formula	space group	system	measured	functional	remark	result
BaPtGaSn2	I4mm	-	-	r2SCAN+SOC	-	formation energy from the elements -0.73 eV atom⁻¹
Sc3InN2As2	P3m1, no. 156	-	-	r2SCAN-L	-	formation energy from the elements -0.84 eV atom⁻¹
FeSi	Pm-3m, no. 221	+2% biaxial (110) strain at constant perpendicular cell length	-	HSE06	doubtful: the average over energy may be far from the value at the Fermi level itself, and can even change the other way	electronic density of states near the Fermi level (within about 0.2 eV) 0.050 states/eV per atom
Sc4Al3	P6/mmm	-	-	HSE06	-	calculated band gap 0.00 eV
NiCaC	P42/mmc, no. 131	-	-	BLYP	-	atomic volume 16.4 Å3/atom
Sn4HfSe9Te	P3m1, no. 156	constrained to the HfPt4Se9Te lattice	-	rVV10	-	lowest Γ-point phonon frequency excluding acoustic modes (imaginary reported as negative) 21.50 cm-1
GaCo2Ru	Fm-3m, no. 225	constrained to the FeCo2Ga lattice	-	TPSS	-	magnetic moment 1.03 μB per atom
PtRu2	P-62m, no. 189	-	-	r2SCAN	doubtful	Drude plasma frequency for light polarized in the basal plane 5.512 eV
PbCdBa	P63/mmc, no. 194	-	-	LDA	-	electronic density of states near the Fermi level (within about 0.2 eV) 0.175 states/eV per atom
half-Heusler BiCoHf	F-43m, no. 216	-	-	LDA	-	lowest Γ-point phonon frequency excluding acoustic modes (imaginary reported as negative) 155.6 cm-1
W2InAlO8	P-3m1, no. 164	-	-	GW (G0W0 from r2SCAN)	-	calculated lowest direct bandgap 6.851 eV
PtS2	P63mc, no. 186	-	PtS2 (P-3m1): band gap 0.95 eV (layer-type structure)	AK13	-	calculated band gap 1.55 eV
AlBiSe	P21/m	+2.4% uniaxial strain along [010]	-	HSE06+D3(BJ)	-	calculated lowest direct bandgap 1.086 eV; E_strain 3.219 meV per atom; uniaxial stress σ (positive in tension) 1.540 GPa
YZn2Ga2	I4/mmm	at 4.5 GPa	-	SevenNet-l3i5 (machine-learned potential)	-	lowest Γ-point phonon frequency excluding acoustic modes (imaginary reported as negative) 53.68 cm-1
CuCsSe	Cmcm, no. 63	-2.4% uniaxial strain parallel to [100]	-	MACE-MPA-0+D3(BJ) (machine-learned potential)	-	E_strain 1.040 meV per atom; uniaxial stress σ (positive in tension) -0.402 GPa
Hg6S3Se2Te	P3m1	-	-	r2SCAN	doubtful: two programs disagree under PBEsol	mean nearest-neighbour (NN) spacing 2.617 Å; unit-cell parameter c 21.28 Å
PdCsH3	P63/mmc, no. 194	-	-	LDA	-	atomic volume 16.8 Å3/atom
InTi2	Cmcm, no. 63	(001) plane strained biaxially by -0.75%	-	HSE06	-	electronic density of states near the Fermi level (within about 0.2 eV) 0.493 states/eV per atom; E_strain 1.792 meV per atom; avg. in-plane stress (+ = tension) -2.172 GPa
MgCdCaSi2	I-4m2, no. 119	-	-	PBEsol	-	bulk elastic modulus 61 GPa
ZnMg3O4	C2/m, no. 12	+1.6% biaxial (010) strain at constant perpendicular cell length	-	rigid-ion Morse (force field)	-	E_strain 5.931 meV per atom; avg. in-plane stress (+ = tension) 6.086 GPa
RhNaTe2	R-3m, no. 166	-	-	PBEsol	doubtful	static relative permittivity 25.5
Ga7P3As3Sb	R3m, no. 160	-	-	r2SCAN	-	a 3.988 Å; unit-cell parameter c 68.49 Å; density 4.898 g/cm3; mean nearest-neighbour (NN) spacing 2.411 Å; minimum first-shell distance around Ga 2.348 Å; first-shell Ga bond distance (max.) 2.635 Å
Ni2HfSi2	I4/mmm, no. 139	-	-	revTPSS	-	atomic volume 13.2 Å3/atom
Ru2MoNb3	Cmmm, no. 65	-	-	PET-OMat-S (machine-learned potential)	without LO-TO splitting	highest-frequency Γ mode without LO–TO splitting 243 cm-1
AlMn	P4/mmm, no. 123	P = 15 GPa	-	PBEsol	doubtful: the cells may differ in a second way, such as a distortion that only some of them made, so their differences needn't come from the stated change; without LO-TO splitting	highest-frequency Γ mode without LO–TO splitting 391 cm-1
Sc2Mn2Ni3Rh	Fmmm	-	-	optB86b-vdW	doubtful: it includes the strain energy of another functional's geometry	formation energy from the elements -0.34 eV atom⁻¹
CuAgPS4	I-4, no. 82	-4.5% biaxial (001) strain at constant perpendicular cell length	-	HSE06	-	calculated band gap 0.00 eV
TiZr4WN6	P4mm, no. 99	-	-	HSE06	-	calculated band gap 0.00 eV
MgYAuGa	F-43m	-	-	HSE06	-	atomic volume 20.5 Å3/atom
ZnCuNiLu	R3m, no. 160	-	-	PBEsol	-	electron-phonon resistivity at 300 K 12.1 uOhm cm
AlGaAsSb	Pmm2, no. 25	(001) plane strained biaxially by -1.6%	-	r2SCAN	-	a 4.118 Å; cell parameter along the b axis 4.123 Å; unit-cell parameter c 6.000 Å; density 4.783 g/cm3; mean nearest-neighbour (NN) spacing 2.514 Å; minimum first-shell distance around Sb 2.606 Å
TiZrHf2N4	Cmmm, no. 65	-	-	HSE06	doubtful: the k-mesh, or the interpolation on it, may be too coarse	electronic density of states near the Fermi level (within about 0.2 eV) 0.238 states/eV per atom